PET-OMat-S (machine-learned potential) predicts that Mo2NiRh (space group Pmmm) (remark: without LO-TO splitting) has a highest Γ-point phonon frequency of 238 cm⁻¹. DFT-PBEsol predicts that Ta4Nb3 (space group R-3m) (remark: without LO-TO splitting) has a highest Γ-point phonon frequency of 190 cm⁻¹. SevenNet-l3i5 (machine-learned potential) predicts that Sc3RhAl3Si2 (space group P-62m) (remark: without LO-TO splitting) has a highest Γ-point phonon frequency of 348 cm⁻¹. DFT-PBEsol predicts that YNi2Cu (space group R-3m) (remark: without LO-TO splitting) has a highest Γ-point phonon frequency of 288 cm⁻¹.